Simulation summary

Cs2Pt in #194 by r2SCAN+rVV10 => density 7.08 g/cm³, cohesive energy 2.65 eV/atom